| Crystal | Case | Method | Remark | Reaction energy with each species adsorbed separately [eV] |
|---|---|---|---|---|
| reaction RuO(tmm)* → RuO* + tmm* on Ru(10-11) | tmm: trimethylenemethane | RPBE//rev-vdW-DF2 | this method puts whole depositions too far uphill | 0.15 |